Sb7AsO12 [R3m] by DFT (r2SCAN) => formation enthalpy -1.38 eV atom⁻¹